Simulation summary

GGA-PBEsol gives the (110) surface of VNiSi [F-43m] (9.6 Å film) (remark: doubtful) a DOS near E_F (about ±0.2 eV) of 0.749 states/eV per atom.
r²SCAN predicts that Al2CO [P-6m2] has a computed widest band gap in the vicinity of the Fermi level of 2.470 eV and a computed HOMO-LUMO energy gap ΔE_HL of 2.470 eV.
GGA-PBE predicts that the L10-ordered MnGa (110) surface (15.3 Å film) has a surface energy per unit area of 1.4 J/m^2.
GGA-PBEsol gives ordered Hf0.5Ti0.5O2 [Cmmm] an a of 6.608 Å, a b lattice parameter of 6.660 Å, a lattice constant c of 3.084 Å, a density of 7.105 g cm⁻³, a mean nearest-neighbour distance of 1.979 Å and an average nearest-neighbor distance around Ti (CN = 6) of 1.973 Å. In experiments on Hf0.5Ti0.5O2 (Pbcn), the density is 7.21 g/cm³.
HSE predicts that the BaAsBr (010) surface [Cc] (9.8 Å film) (remark: doubtful: the cells may differ in a second way, such as a distortion that only some of them made, so their differences needn't come from the stated change) has a valence band maximum below the vacuum level of 3.9 eV.
GGA-PBEsol predicts that Mo at the Re position in Li2IrReO6 [R3] (1 in 4) has an a of 5.061 Å, a lattice constant c of 13.34 Å, an average bond length at the dopant site (6 nearest neighbors) of 1.917 Å and a relative variation of the volume per atom of 0.161 %.
GGA-PBE gives NbW2SiGe5 [Cm] a DOS near E_F (about ±0.2 eV) of 0.306 states/eV per atom.
GGA-PBE gives a sheet of PtS2 [P-3m1] (3 layers) a valence band maximum below the vacuum level of 5.4 eV.